Calculated properties

Q: What does r2SCAN+D3(BJ)-ATM give for Sc2YAlN4 in #8?
A: The hole effective mass (harmonic mean over directions) is 0.500 m_e.

Task: estimate the WC result for Cu2Cd3P10 in #160 (uniaxially strained by +0.5% along [1-100]).
Answer: hole effective mass (harmonic mean over directions) 0.306 m_e

Q: What does r2SCAN meta-GGA give for Pb3ZrTi2O9 in #25 (under biaxial strain of -1% in the (001) plane) (remark: doubtful)?
A: The hole effective mass (harmonic mean over directions) is 0.541 m_e.

Q: What does r2SCAN meta-GGA give for ScPO4 in #82 (remark: doubtful)?
A: The hole effective mass (harmonic mean over directions) is 2.066 m_e.